Computed values

| compound | method | remark | log10 of an upper bound on the high-pressure rate constant in s⁻¹ at 200 °C | log10 of an upper bound on the high-pressure rate constant in s⁻¹ at 300 °C | log10 of an upper bound on the high-pressure rate constant in s⁻¹ at 400 °C |
|---|---|---|---|---|---|
| the gas-phase reaction Os(CO)4 → Os(CO)3 + CO | a collision-limit estimate on CCSD(T)//PBE0-D3(BJ) | not checked against measurements | -2.1 | 1.5 | 4.0 |